Computed values

zinc-blende GaSb (F-43m), vacancy of Sb, charge -1
functional: r2SCAN
remark: such values missed their lab check, which had only other elements; metastable, as the same atoms form a lower defect; one k-point can split like atoms by about 0.3 eV
Sb 3d BE(defective) − BE(pristine), initial state only, 2-atom mean for the higher-valued of 2 kinds of site at 4.3 Å from the defect centre: -0.23 eV
ΔEB(Ga 2p) relative to the perfect crystal (initial state, mean of 4 atoms 5.2 Å from the defect centre): -0.32 eV